Computed values

crystal, space group, system, theory, result
CdHgSeTe, "Pmc2_1, No. 26", "(010) facet, slab thickness = 7.7 Å", DFT (PBEsol), electron affinity 4.2 eV
keatite (SiO2), "P4_32_12, No. 96", "Pd substitutional on Si (Pd_Si) (site 1 of 2), on 1 of 12 sublattice sites", r2SCAN+rVV10, net spin moment of the cell 2 μB; largest spin moment on one atom 0.752 μB
In3GaTe2S2, "Pm, No. 6", -, r2SCAN+D3(BJ), shear modulus (Hill average) 13.94 GPa; Young's modulus (Hill average) 35.62 GPa; energy of mixing from Ga2TeS and In2TeS in the R3m structure 36.35 meV/atom; Poisson's ratio (Hill average) 0.278
Y3NiCu2Al3, "P31m, No. 157", "neutral Cu self-interstitial (Cu_i), 27 atoms per supercell", hybrid DFT (HSE06), density of states within about 0.4 eV of the Fermi level 0.483 states/eV per atom